At the r2SCAN meta-GGA level, an N dangling bond (backed by three Ga) with added H near the interface of Al2O3 on GaN(0001) (1.3 Å inside GaN from interface 2, Al$_{2}$O$_{3}$/GaN on the (000$\bar{1}$) N face) (remark: one site in one model; this method missed its lab check) shows a bond length N-H (q = 0) of 1.021 angstrom, a harmonic N-H stretch frequency at charge 0 of 3435 cm^-1, a N-H stretch wavenumber with anharmonic correction, charge 0 of 3287 cm^-1, a harmonic N-D stretching-mode wavenumber in the 0 charge state of 2510 cm^-1 and a N-D stretch frequency including anharmonicity, defect charge 0 of 2430 cm^-1.